Calculated properties

| crystal | case | method | remark | ΔG⦵ at 25 °C [kJ/mol] |
|---|---|---|---|---|
| aqueous conversion of [Al(C2O4)(OH)(H2O)3] (octahedral, singlet, ligand bound by 2 carboxyl O) to [Al(C2O4)(OH)(H2O)2] (trigonal bipyramidal, singlet, ligand bound by 2 carboxyl O) | balanced by liquid water; ligand, in any protonation state: oxalate | ωB97M-V/SMD//B3LYP-D4 with no outer waters | not checked against measurements | 10.9 |
| aqueous conversion of [Ce(C6H4O2)(H2O)7]⁺ (tricapped trigonal prismatic, doublet, ligand bound by 2 phenolic O) to [Ce(C6H4O2)(H2O)5]⁺ (capped trigonal prismatic, doublet, ligand bound by 2 phenolic O) | balanced by liquid water; ligand, in any protonation state: catecholate | LC-ωPBE-D3(BJ)/SMD//B3LYP-D4 with no outer waters | not checked against measurements | -20.6 |
| aqueous conversion of [In(C5HF6O2)(H2O)4]²⁺ (octahedral, singlet, ligand bound by 2 carbonyl O) to [In(C5HF6O2)(H2O)6]²⁺ (square antiprismatic, singlet, ligand bound by 2 carbonyl O) | balanced by liquid water; ligand, in any protonation state: hexafluoroacetylacetonate | LC-ωPBE-D3(BJ)/SMD//B3LYP-D4 with no outer waters | not checked against measurements | 37.1 |
| the aqueous conversion of [Ta(C7H3NO4)(OH)3(H2O)] (pentagonal bipyramidal, singlet, ligand bound by 2 carboxyl O and 1 ring N) to [TaO(C7H3NO4)(OH)(H2O)] (octahedral, singlet, ligand bound by 2 carboxyl O and 1 ring N) | balanced by liquid water; ligand, in any protonation state: dipicolinate | r²SCAN-D4/SMD//B3LYP-D4 with no outer waters | not checked against measurements | 27.4 |